Simulation summary

Task: estimate the r2SCAN+rVV10 with HSE06 band edges result for Cd-site vanadium in ordered Mg0.75Cd0.25Te in P-43m, cubic (ordered alloy, chemical potentials referenced to the elemental phases) (remark: not checked against measurements).
Answer: energy of defect formation with the Fermi level at the gap centre 0.94 eV and thermodynamically stable charge state at E_F = E_VBM + E_g/2 0.00 e

Task: estimate the DFT-HSE06 result for the point defect C_O in ceria (CeO2) in Fm-3m, cubic (chemical potentials referenced to the elemental phases) (remark: an unsure finite-size correction; not checked against measurements).
Answer: energy of defect formation with the Fermi level at the gap centre 0.70 eV, thermodynamically stable charge state at E_F = E_VBM + E_g/2 6 e and ΔE_f(q = +6) with the Fermi energy at the VBM -10.18 eV

Q: What does r2SCAN with HSE06 band edges give for the point defect Ir_W in WO3 (tungsten oxide) in P21/c, monoclinic (chemical potentials referenced to the elemental phases) (remark: not checked against measurements)?
A: The energy of defect formation with the Fermi level at the gap centre is 7.61 eV and the thermodynamically stable charge state at E_F = E_VBM + E_g/2 is 0.00 e.

Task: estimate the rev-vdW-DF2 with HSE06 band edges result for the point defect C_Al in ordered Ga0.75Al0.25P in P-43m, cubic (ordered alloy, chemical potentials referenced to the elemental phases) (remark: not checked against measurements).
Answer: energy of defect formation with the Fermi level at the gap centre 4.49 eV and thermodynamically stable charge state at E_F = E_VBM + E_g/2 1 e

Q: What does DFT-HSE06 give for In on Ge's site in Ge4SeS3 in P-1 (an ordered alloy, on the 2i site with 3 S neighbours at a mean 2.44 Å, with the pure elements as reservoirs) (remark: not checked against measurements)?
A: The energy of defect formation with the Fermi level at the gap centre is -0.28 eV, the thermodynamically stable charge state at E_F = E_VBM + E_g/2 is -1 e, the ΔE_f(q = +1) with the Fermi energy at the VBM is -0.57 eV, the ΔE_f(q = 0) with the Fermi energy at the VBM is -0.09 eV and the ΔE_f(q = -1) with the Fermi energy at the VBM is 0.54 eV.

Task: estimate the DFT-HSE06 result for the point defect Mn_Al in ordered Ga0.875Al0.125As in F-43m, cubic (ordered alloy, chemical potentials referenced to the elemental phases) (remark: a hybrid suits this metal reservoir poorly; not checked against measurements).
Answer: energy of defect formation with the Fermi level at the gap centre 0.35 eV, thermodynamically stable charge state at E_F = E_VBM + E_g/2 -1 e, ΔE_f(q = 0) with the Fermi energy at the VBM 0.82 eV and ΔE_f(q = -1) with the Fermi energy at the VBM 1.09 eV

Task: estimate the DFT-HSE06 result for the point defect Ga_Si in zircon (ZrSiO4) (chemical potentials referenced to the elemental phases) (remark: not checked against measurements).
Answer: energy of defect formation with the Fermi level at the gap centre 3.92 eV, thermodynamically stable charge state at E_F = E_VBM + E_g/2 -1 e, ΔE_f(q = +1) with the Fermi energy at the VBM 6.12 eV, ΔE_f(q = 0) with the Fermi energy at the VBM 6.45 eV and ΔE_f(q = -1) with the Fermi energy at the VBM 7.15 eV

Q: What does DFT-HSE06 give for the point defect Pt_Al in ordered In0.5Al0.5P in P-4m2, tetragonal (chemical potentials referenced to the elemental phases) (remark: a hybrid suits this metal reservoir poorly; not checked against measurements)?
A: The energy of defect formation with the Fermi level at the gap centre is 1.88 eV, the thermodynamically stable charge state at E_F = E_VBM + E_g/2 is -1 e, the ΔE_f(q = +1) with the Fermi energy at the VBM is 1.71 eV, the ΔE_f(q = 0) with the Fermi energy at the VBM is 2.12 eV, the ΔE_f(q = -1) with the Fermi energy at the VBM is 3.01 eV and the ΔE_f(q = -2) with the Fermi energy at the VBM is 4.82 eV.

Task: estimate the r2SCAN with HSE06 band edges result for the point defect C_Ga in ordered Ga0.25Al0.75P in P-43m, cubic (ordered alloy, chemical potentials referenced to the elemental phases) (remark: not checked against measurements).
Answer: energy of defect formation with the Fermi level at the gap centre 4.63 eV and thermodynamically stable charge state at E_F = E_VBM + E_g/2 1 e

Q: What does r2SCAN+rVV10 with HSE06 band edges give for Re on Cd's site in wurtzite CdS in P63mc (with the pure elements as reservoirs) (remark: not checked against measurements)?
A: The energy of defect formation with the Fermi level at the gap centre is 3.47 eV and the thermodynamically stable charge state at E_F = E_VBM + E_g/2 is 1 e.

Q: What does DFT-HSE06 give for the point defect Te_Se in GeAsSe in Pnna, orthorhombic (chemical potentials referenced to the elemental phases) (remark: not checked against measurements)?
A: The energy of defect formation with the Fermi level at the gap centre is 0.57 eV, the thermodynamically stable charge state at E_F = E_VBM + E_g/2 is 0.00 e and the ΔE_f(q = 0) with the Fermi energy at the VBM is 0.57 eV.

Q: What does rev-vdW-DF2 with HSE06 band edges give for the point defect Co_Bi in BiSbTe3 in P2/m, monoclinic (ordered alloy, chemical potentials referenced to the elemental phases) (remark: an unsure finite-size correction; not checked against measurements)?
A: The energy of defect formation with the Fermi level at the gap centre is 1.25 eV and the thermodynamically stable charge state at E_F = E_VBM + E_g/2 is 0.00 e.

Task: estimate the DFT-HSE06 result for the point defect Be_Al in ordered In0.25Al0.75As in P-43m, cubic (ordered alloy, chemical potentials referenced to the elemental phases) (remark: not checked against measurements).
Answer: energy of defect formation with the Fermi level at the gap centre 0.83 eV, thermodynamically stable charge state at E_F = E_VBM + E_g/2 -1 e and ΔE_f(q = -1) with the Fermi energy at the VBM 1.91 eV

Task: estimate the rev-vdW-DF2 with HSE06 band edges result for the point defect Ba_Ga in GaP (gallium phosphide) (chemical potentials referenced to the elemental phases) (remark: not converged with the cell's size; not checked against measurements).
Answer: energy of defect formation with the Fermi level at the gap centre 1.94 eV and thermodynamically stable charge state at E_F = E_VBM + E_g/2 -1 e

Task: estimate the r2SCAN with HSE06 band edges result for the point defect Co_Pb in orthorhombic PbZrO3 (lattice site 4g, 4 bonds to O averaging 2.50 Å, μ = μ(pure element) for each exchanged species) (remark: not checked against measurements).
Answer: energy of defect formation with the Fermi level at the gap centre 1.47 eV and thermodynamically stable charge state at E_F = E_VBM + E_g/2 0.00 e

Task: estimate the r2SCAN with HSE06 band edges result for the point defect Ti_i in ordered In0.25Al0.75P in P-43m, cubic (ordered alloy, chemical potentials referenced to the elemental phases) (remark: a lower state may be missing; not checked against measurements).
Answer: energy of defect formation with the Fermi level at the gap centre 1.32 eV and thermodynamically stable charge state at E_F = E_VBM + E_g/2 1 e

Q: What does DFT-HSE06 give for the point defect Au_i in cubic BAs in F-43m, cubic (chemical potentials referenced to the elemental phases) (remark: a lower state may be missing; not checked against measurements)?
A: The energy of defect formation with the Fermi level at the gap centre is 7.38 eV, the thermodynamically stable charge state at E_F = E_VBM + E_g/2 is 1 e, the ΔE_f(q = +1) with the Fermi energy at the VBM is 6.47 eV and the ΔE_f(q = 0) with the Fermi energy at the VBM is 7.85 eV.

Task: estimate the rev-vdW-DF2 with HSE06 band edges result for the point defect Zn_Mo in hexagonal MoTe2 (chemical potentials referenced to the elemental phases) (remark: not converged with the cell's size; not checked against measurements).
Answer: energy of defect formation with the Fermi level at the gap centre 2.75 eV and thermodynamically stable charge state at E_F = E_VBM + E_g/2 0.00 e

Task: estimate the r2SCAN+rVV10 with HSE06 band edges result for the point defect Bi_Te in ZnTe (zinc telluride) (chemical potentials referenced to the elemental phases) (remark: not checked against measurements).
Answer: energy of defect formation with the Fermi level at the gap centre 1.71 eV and thermodynamically stable charge state at E_F = E_VBM + E_g/2 -1 e

Q: What does r2SCAN+rVV10 with HSE06 band edges give for Rh on Hf's site in 1T-HfS2 in P-3m1 (with the pure elements as reservoirs) (remark: not checked against measurements)?
A: The energy of defect formation with the Fermi level at the gap centre is 4.51 eV and the thermodynamically stable charge state at E_F = E_VBM + E_g/2 is -1 e.

Q: What does DFT-HSE06 give for the point defect N_i in rhombohedral BaTiO3 (chemical potentials referenced to the elemental phases) (remark: a lower state may be missing; not checked against measurements)?
A: The energy of defect formation with the Fermi level at the gap centre is 4.67 eV, the thermodynamically stable charge state at E_F = E_VBM + E_g/2 is 0.00 e, the ΔE_f(q = +3) with the Fermi energy at the VBM is -1.02 eV, the ΔE_f(q = +2) with the Fermi energy at the VBM is 0.55 eV, the ΔE_f(q = 0) with the Fermi energy at the VBM is 4.67 eV and the ΔE_f(q = -1) with the Fermi energy at the VBM is 7.44 eV.

Q: What does r2SCAN+rVV10 with HSE06 band edges give for the point defect Ti_Cd in CdTe (cadmium telluride) (chemical potentials referenced to the elemental phases) (remark: not checked against measurements)?
A: The energy of defect formation with the Fermi level at the gap centre is 0.13 eV and the thermodynamically stable charge state at E_F = E_VBM + E_g/2 is 1 e.

Task: estimate the r2SCAN with HSE06 band edges result for the point defect Au_Ga in luzonite Ga0.75Al0.25As in P-43m, cubic (ordered alloy, chemical potentials referenced to the elemental phases) (remark: not checked against measurements).
Answer: energy of defect formation with the Fermi level at the gap centre 2.24 eV and thermodynamically stable charge state at E_F = E_VBM + E_g/2 -1 e

Task: estimate the rev-vdW-DF2 with HSE06 band edges result for the point defect Sr_Ga in ordered Ga0.125Al0.875N in Cm, monoclinic (ordered alloy, chemical potentials referenced to the elemental phases) (remark: not converged with the cell's size; not checked against measurements).
Answer: energy of defect formation with the Fermi level at the gap centre 2.99 eV and thermodynamically stable charge state at E_F = E_VBM + E_g/2 -1 e